DFT results

## OH-terminated α-cristobalite SiO2(101) with 4.9 OH nm⁻² as single silanols, reaction O-H* + AlH3(NMe3) → O-AlH2(NMe3)* + H2 (first ligand exchange), slab area 1.63 nm² per cell
rev-vdW-DF2//r2SCAN+rVV10 results
remark: r2SCAN+rVV10 missed its lab check on barriers
activation energy from the adsorbed state: 0.41 eV
energy of the transition state with respect to the infinitely separated reactants: -0.33 eV
reverse energy barrier from the product state before desorption: 1.67 eV